First-principles data

[PBEsol] Ag2SnSiTe4 (space group P1): V/N = 29.9 A^3/atom